Computed values

r2SCAN on HSE06 geometries gives an O monovacancy neighboring a S-for-O substitution (VO–SO) in alpha-quartz SiO$_2$ in P3$_2$21 (charge -1, spin 1/2, about C1 symmetry, nucleus: S with 2 Si at 2.07 to 2.15 Å, part of the defect, 2.15 Å from the atom with the most spin) (remark: a lower, rearranged state exists) an e²Qq/h of ³³S of -20.2 MHz and a spin density integrated over the atom's Voronoi cell of 0.028 electrons.